Simulation summary

crystal & symmetry & functional & vacuum work function [eV] \\
\hline
(100) PRu surface & P$\bar{1}$, #2 & r²SCAN & 5.15 \\
(01$\bar{1}$2) As$_{3}$SbSn$_{2}$ surface & P$\bar{3}$m1, #164 & r²SCAN+rVV10 & 4.27 \\